Simulation summary

Within HSE, V_O-N_O in rhombohedral LAO (most stable geometry for each charge state) (remark: rough, as the host's stress is far from linear; not checked against measurements) is found to have a pressure coefficient of ε(0/-1) − EV of 1 meV/GPa and a pressure coefficient of EC − ε(0/-1) of -10 meV/GPa.